First-principles data

With LDA, we obtain for B4 MgSe an energy relative to zinc blende of -5.29 meV per atom.